crystal & case & theory & isotropic ¹³C hyperfine coupling a [MHz] & axial ¹³C hyperfine coupling b (A∥ = a + 2b) [MHz] & net spin on the atom (in its Voronoi cell) [electrons] & net s spin on the atom (in its PAW sphere) [electrons] & net p spin on the atom (in its PAW sphere) [electrons] \\
\hline
4H-SiC & interstitial Ru (Ru$_{\mathrm{i}}$), 4H polytype, charge +1, spin 1/2, about Cs symmetry, nucleus: C with 4 Si at 1.84 to 2.02 Å and 1 Ru at 2.21 Å, 2.21 Å from the atom with the most spin & DFT-HSE06 & 16.0 & 3.10 & 0.031 & 0.002 & 0.007 \\